{"compound": "ordered GeTe0.5Se0.5", "space_group": "Pmc21, #26", "system": "atomically thin sheet, 2 layers", "method": "GLLB-SC", "remark": "doubtful: the cells may differ in a second way, such as a distortion that only some of them made, so their differences needn't come from the stated change", "hole mass (harmonic mean over directions) [m_e]": 0.216}
{"compound": "Ga3Al5Te3Se3S2", "space_group": "Pm, #6", "method": "DFT-r2SCAN", "hole mass (harmonic mean over directions) [m_e]": 0.347}
{"compound": "SnZrS4", "space_group": "Imma, #74", "method": "DFT-PBEsol", "hole mass (harmonic mean over directions) [m_e]": 0.633}
{"compound": "As2S3", "space_group": "P-1, #2", "system": "atomically thin sheet, 1 layer", "method": "DFT (LDA)", "hole mass (harmonic mean over directions) [m_e]": 1.047}
{"compound": "InBr3", "space_group": "C2/m, #12", "system": "atomically thin sheet, 2 layers", "method": "r²SCAN+D3(BJ)", "remark": "doubtful", "hole mass (harmonic mean over directions) [m_e]": 2.388}
{"compound": "Zn2MgCd3S4Se2", "space_group": "P3m1, #156", "method": "DFT-PBE", "hole mass (harmonic mean over directions) [m_e]": 0.388, "energy of mixing from Cd3Zn3S4Se2 and Cd3Mg3S4Se2 in the P3m1 structure [meV/atom]": 12.96}
{"compound": "InAlSc2N4", "space_group": "Pmm2, #25", "method": "DFT-PBEsol", "remark": "doubtful", "hole mass (harmonic mean over directions) [m_e]": 0.583}
{"compound": "In2Te5", "space_group": "I4/m, #87", "method": "vdW-DF-C09", "hole mass (harmonic mean over directions) [m_e]": 0.262, "shear modulus (Hill average) [GPa]": 13.70, "Young's modulus (Hill average) [GPa]": 35.00, "elastic constant C11 [GPa]": 56.11, "elastic constant C12 [GPa]": 13.43, "elastic constant C13 [GPa]": 10.52}